When a Rh-on-Mg substitution (Rh_Mg) in magnesium oxide (charge 0, spin 1/2, about D4h symmetry, nucleus: Mg with 6 O at 2.09 to 2.10 Å, 4.22 Å from the atom with the most spin, mean of 4 alike) is calculated with r²SCAN on HSE06 geometries (remark: the isotropic part lacks core polarization), the A_iso(²⁵Mg) is -0.77 MHz and the ²⁵Mg axial hyperfine parameter b (A∥ = a + 2b) is -0.10 MHz.